{"compound": "FeMn4Ni5", "space_group": "C2/m", "method": "PBEsol", "formation energy from the elements [eV/atom]": 0.07}
{"compound": "AgAlZr", "space_group": "P6_3/mmc", "method": "PET-MAD-S 1.6 (machine-learned potential)", "formation energy from the elements [eV/atom]": -0.30}
{"compound": "Co3Se4V", "space_group": "P-43m", "method": "PET-OMat-S (machine-learned potential)", "formation energy from the elements [eV/atom]": -0.33}
{"compound": "Fe4Ge5La4Si3", "space_group": "Cm", "method": "SevenNet-0 (machine-learned potential)", "formation energy from the elements [eV/atom]": -0.64}